crystal, symmetry, functional, remark, ΔEf [eV atom⁻¹]
Mg2PBr, R3m, RPBE, doubtful: it includes the strain energy of another functional's geometry, -0.74
rhombohedral LiSbS3, R3c, PBEsol, -, -0.40
monoclinic WHf2ReS5Se3, Pm, r2SCAN, doubtful: it includes the strain energy of another functional's geometry, -1.00
orthorhombic SrGaAlTe4, I222, MACE-MPA-0 (machine-learned potential), -, -0.81
trigonal MgSiN2, P3m1, MACE-MPA-0 (machine-learned potential), -, -0.88
NbWS4, P-6m2, PBE, doubtful: it includes the strain energy of another functional's geometry, -0.98
Mo4SeTe7, P3m1, rev-vdW-DF2, -, -0.27
Hg2STe, P3m1, PBEsol, -, -0.11